DFT results

When Sc$_{4}$BaO$_{7}$ (Pmn2$_{1}$) (lattice parameters set to BaGa$_{4}$O$_{7}$ values) is calculated with SG4, the onset of strong absorption (10 per μm) is 4.673 eV, the reflectance at 589 nm is 13.41 %, the refractive index at 589 nm is 2.155, the extinction coefficient at 589 nm is 0.000, the refractive index at 193 nm is 2.530 and the extinction coefficient at 193 nm is 1.359. When LaTiO3 (P63/mmc) is calculated with DFT-PBEsol (remark: doubtful), the density of states within about 0.2 eV of the Fermi level is 0.422 states/eV per atom. We ran RS-DDH on C$_{16}$H$_{11}$IO (P1) and found that its computed smallest direct gap is 3.901 eV. We ran rVV10 on VWS2Se2 (P-6m2) and found that its net magnetic moment is 0.13 μB/atom. When Al$_{8}$Y$_{3}$Ca (R3m) is calculated with MACE-MPA-0 (machine-learned potential), the lowest optical phonon at the zone centre (negative if imaginary) is 95.84 cm⁻¹. When YSF (P4/nmm) (on the lattice of NdSF) is calculated with DFT-HSE06, the computed band gap is 2.45 eV. We ran HSE06+D3 on C$_{2}$H$_{4}$FNS (P$\bar{1}$) (under an applied pressure of 2 GPa) and found that its computed smallest direct gap is 4.114 eV. When Yb$_{6}$O$_{6}$SeS$_{2}$ (P$\bar{3}$1m) is calculated with DFT-PBEsol, the volume is 15.3 Å³/atom. We ran LAK on Au$_{5}$Rh (C2/m) and found that its density of states within about 0.2 eV of the Fermi level is 0.601 states/eV per atom. When RuCrMo$_{2}$N$_{4}$ (P$\bar{3}$m1) is calculated with DFT-PBEsol, the formation energy is -0.35 eV/atom. We ran GAM on MgHg$_{2}$STe$_{2}$ (I$\bar{4}$m2) and found that its computed smallest direct gap is 0.191 eV. When Cu$_{3}$MoS$_{4}$ (Imm2) is calculated with DFT-PBEsol, the net magnetic moment is 0.04 μB/atom. We ran DFT-PBEsol on Pb$_{2}$HfMgO$_{6}$ (F$\bar{4}$3m) and found that its formation energy is -1.72 eV/atom. When fergusonite gadolinium niobate is calculated with mBEEF, the net magnetic moment is 1.17 μB/atom. We ran GFN1-xTB (tight binding) on SnSi$_{5}$ (P3m1) and found that its shear modulus (Hill average) is 32.60 GPa, its Young's modulus (Hill average) is 85.09 GPa, its elastic constant C11 is 115.8 GPa, its elastic constant C12 is 50.24 GPa, its elastic constant C13 is 42.46 GPa and its elastic constant C33 is 155.6 GPa. We ran rVV10 on C$_{15}$H$_{26}$O$_{3}$S (P1) and found that its hole mass (harmonic mean over directions) is 4.499 m_e. When CuBa$_{2}$P$_{2}$ (Cmc2$_{1}$) is calculated with DFT-r2SCAN, the density of states within about 0.2 eV of the Fermi level is 0.595 states/eV per atom. We ran TPSS on NbIr2 (P6/mmm) and found that its computed band gap is 0.00 eV. When Mn8Co10NiPd (I4/mmm) is calculated with DFT-r2SCAN, the net magnetic moment is 1.88 μB/atom. We ran PBEsol+D3 on ordered RbMg$_{0.5}$Cd$_{0.5}$F$_{3}$ (Fm$\bar{3}$m) (+2% (001) biaxial strain, out-of-plane dimension fixed) and found that its mean electron effective mass is 0.50 m_e. We ran DFT-HSE06 on MnLiKO$_{2}$ (C2/m) (↑↓↑↓ spin stacking of (010) planes) and found that its volume is 13.6 Å³/atom. When Al$_{2}$Ni (Fm$\bar{3}$m) (lattice parameters set to PdAl$_{2}$ values) is calculated with DFT-PBEsol, the elastic Debye temperature is 431.1 K. When Al$_{7}$PAs$_{2}$Sb$_{4}$ (R3m) (under an applied pressure of 2 GPa) is calculated with DFT-HSE06, the volume is 25.3 Å³/atom. We ran HSE06+BSE on MoCa$_{2}$SeO$_{8}$ (I$\bar{4}$) and found that its binding energy of the lowest direct exciton is 2.031 eV, its energy of the lowest bright exciton is 4.324 eV and its refractive index at 589 nm with excitons is 1.978. We ran DFT-PBEsol on NaSrPbNbO6 (F-43m) and found that its lowest optical phonon at the zone centre (negative if imaginary) is -163.9 cm⁻¹, its mean electronic relative permittivity is 5.280, its long-wavelength refractive index (mean over directions) is 2.298 and its birefringence (extraordinary less ordinary index) is 0.000. When In$_{2}$Ni$_{2}$Au$_{7}$ (C2/m) (lattice parameters set to Au$_{7}$Ag$_{2}$In$_{2}$ values) is calculated with DFT-r2SCAN, the mean distance to the nearest neighbour is 2.666 Å and the mean distance from the Ni site to its 11 nearest neighbours is 2.953 Å. When ordered Mg$_{0.8}$Zn$_{0.2}$Se$_{0.2}$Te$_{0.8}$ (R3m) is calculated with r2SCANh, the computed smallest direct gap is 2.631 eV. We ran DFT-HSE06 on Al$_{2}$Co$_{3}$Mo$_{3}$ (R32) and found that its volume is 13.0 Å³/atom. When Zr$_{5}$O$_{8}$ (R$\bar{3}$m) is calculated with DFT-r2SCAN, the volume is 13.4 Å³/atom. We ran DFT-PBEsol on Ag$_{3}$Ni$_{4}$Co (P4mm) and found that its density is 10.03 g/cm³, its mean distance to the nearest neighbour is 2.488 Å, its lattice constant a is 3.749 Å, its lattice constant c is 7.271 Å and its mean distance from the Ag site to its 12 nearest neighbours is 2.711 Å. When Sn2S3Se (P3m1) (+1% biaxial strain in the (0001) plane) is calculated with r2SCAN+D3(BJ), the mean electron effective mass is 0.38 m_e. We ran DFT-HSE06 on Mg$_{2}$Sn$_{2}$PbTe$_{5}$ (I4mm) (ε_[110] = +1%, uniaxial) and found that its lattice constant a is 4.461 Å, its lattice constant c is 30.85 Å, its density is 6.120 g/cm³, its mean distance to the nearest neighbour is 2.992 Å, its shortest distance from Pb to its first shell of neighbours is 3.139 Å and its longest distance from Pb to its first shell of neighbours is 3.233 Å.